Calculated properties

According to PET-MAD-S 1.6 (machine-learned potential), the point defect V_{Pb}^{×} (site 1 of 3) in Pb3Cd3S4Se2 (Cm, No. 8) (36-atom cell, from the pure elements) has a formation energy E_f of 2.38 eV.
According to DFT (PBEsol), the point defect V_{Ga}^{×} (site 3 of 5) in InGa5PAs5 (Pm, No. 6) (24-atom cell, from the pure elements) (remark: doubtful) has a formation energy E_f of 3.25 eV.
According to HSE06 hybrid DFT, the point defect Se_{Cu}^{×} in NaCuMnSe2 (Cm, No. 8) (30-atom cell, from the pure elements) (remark: doubtful: it includes the strain energy of another functional's geometry) has a formation energy E_f of 3.24 eV.
At the mBEEF level, the point defect H_{i}^{×} in In2Ga4P3As3 (P-4m2, No. 115) (24-atom cell, from the pure elements) (remark: doubtful: it includes the strain energy of another functional's geometry) shows a formation energy E_f of 1.85 eV.
At the SevenNet-l3i5 (machine-learned potential) level, a neutral Ge vacancy in SrCuGe (P63/mmc) (24-atom cell, from the pure elements) shows a formation energy E_f of 1.54 eV.
At the HSE06 hybrid DFT level, the point defect V_{Ca}^{×} in CaRuPd2Ga4 (R-3m, No. 166) (32-atom cell, from the pure elements) (remark: doubtful: it includes the strain energy of another functional's geometry) shows a formation energy E_f of 2.92 eV.
According to PET-MAD-S 1.6 (machine-learned potential), a neutral Pt-on-In antisite in Pt6AgIn (P4/mmm) (32-atom cell, from the pure elements) has a formation energy E_f of 1.74 eV.
According to BEEF-vdW, a neutral Y-on-Sc antisite (site 1 of 2) in YSc7N8 (Fm-3m) (32-atom cell, from the pure elements) has a formation energy E_f of 0.71 eV.
According to PET-OMat-S (machine-learned potential), the point defect V_{N}^{×} (site 1 of 2) in In8N3As5 (I-4m2, No. 119) (32-atom cell, from the pure elements) has a formation energy E_f of 0.21 eV.
According to MACE-MPA-0 (machine-learned potential), the point defect Cd_{Te}^{×} (site 1 of 6) in CdHg2Zn3Te6 (Pm, No. 6) (24-atom cell, from the pure elements) has a formation energy E_f of 1.70 eV.
According to DFT (PBEsol), the point defect V_{Cu}^{×} in BaCuO2 (P3_121, No. 152) (36-atom cell, from the pure elements) has a formation energy E_f of 1.50 eV.
At the HSE06 hybrid DFT level, the point defect Sn_{Ag}^{×} in AgAuSn (F-43m, No. 216) (24-atom cell, from the pure elements) (remark: doubtful: it includes the strain energy of another functional's geometry) shows a formation energy E_f of -0.30 eV.
According to r2SCAN+rVV10, the point defect C_{i}^{×} in Hf6NbC7 (R-3m, No. 166) (42-atom cell, from the pure elements) has a formation energy E_f of 4.10 eV.
At the rVV10 level, a neutral Au vacancy (site 1 of 2) in AuGaTe2 (P1) (32-atom cell, from the pure elements) shows a formation energy E_f of 0.37 eV.
According to MACE-MPA-0 (machine-learned potential), a neutral O vacancy (site 3 of 3) in SrZnB2O5 (C2) (27-atom cell, from the pure elements) has a formation energy E_f of 5.55 eV.
According to r2SCAN meta-GGA, the point defect V_{O}^{×} (site 1 of 6) in TaNbO5 (C2, No. 5) (28-atom cell, from the pure elements) has a formation energy E_f of 6.79 eV.
According to r2SCAN meta-GGA, the point defect H_{i}^{×} in antiperovskite Rb3AuO (Pm-3m, No. 221) (40-atom cell, from the pure elements) has a formation energy E_f of 0.96 eV.
At the r2SCAN+rVV10 level, the point defect O_{i}^{×} in PtPd14Cu (Amm2, No. 38) (48-atom cell, from the pure elements) shows a formation energy E_f of 0.79 eV.
According to HSE06 hybrid DFT, the point defect Li_{i}^{×} in TaW2SnS8 (Imm2, No. 44) (24-atom cell, from the pure elements) (remark: doubtful: it includes the strain energy of another functional's geometry) has a formation energy E_f of -1.67 eV.
At the r2SCAN meta-GGA level, a neutral Se-on-Te antisite in Sc2TeSe (P-6m2) (48-atom cell, from the pure elements) shows a formation energy E_f of -0.90 eV.
At the PET-OMAD-S (machine-learned potential) level, the point defect V_{Nb}^{×} in NbAlC (P4/nmm, No. 129) (48-atom cell, from the pure elements) (remark: doubtful: the cell isn't fully relaxed) shows a formation energy E_f of 4.46 eV.
At the mBEEF level, a neutral In-on-P antisite (next to 1 Al, 2 Ga and 1 In) in In2GaAlP4 (Pc) (32-atom cell, from the pure elements) (remark: doubtful: it includes the strain energy of another functional's geometry) shows a formation energy E_f of 2.84 eV.
At the r2SCAN meta-GGA level, the point defect Li_{i}^{×} in InB4Sb5 (Cm, No. 8) (30-atom cell, from the pure elements) shows a formation energy E_f of 0.54 eV.
According to HSE06 hybrid DFT, the point defect v_{V}^{×} (site 1 of 2) in VHfTaC3 (P3m1, No. 156) (48-atom cell, from the pure elements) (remark: doubtful: it includes the strain energy of another functional's geometry) has a formation energy E_f of 5.90 eV.